DFT results

La2Mn2Br in P63/mmc by r2SCAN → largest atomic moment 3.37 μB, magnetisation 0.00 T, size of the spin polarisation at Fermi level 0.0 %, lead of parallel spins over the best other order -321 meV per magnetic atom
orthorhombic CsK<sub>2</sub>Cu<sub>2</sub>Cl<sub>7</sub> in Cmce, no. 64 by r²SCAN+rVV10 → largest atomic moment 0.52 μB, magnetisation 0.00 T, lead of parallel spins over the best other order -97 meV per magnetic atom